With r2SCAN+rVV10, we obtain for a surface O atom (bonded to 2 Ta, and to Ta of the adsorbate; 1.9 Å below the adsorbate-free surface's top heavy atom) beside the adsorbed product of the step O-H* + O-Ta(NMe2)4* → (O)2Ta(NMe2)3* + HNMe2 (earlier: Ta(NMe2)5 binds at O-H and loses NMe2 as HNMe2) on amorphous Ta2O5 with 4.7 OH per nm² (coverage 0.79 per nm²) (remark: one small patch, and a learned potential made the glass; the surface is metastable, as it has a lower form; the product may have lower forms) a length of the shortest oxygen–tantalum bond of 2.06 Å, a max. O-Ta bond distance of 2.22 Å and a length of the O-Ta bond to the adsorbed species of 1.94 Å.